1. aqueous [As(OH)2(H2O)]⁺, trigonal pyramidal, singlet: B3LYP-D4/C-PCM with no outer waters r(As-OH) 1.768 Å, As–O distance to the aqua ligand 2.095 Å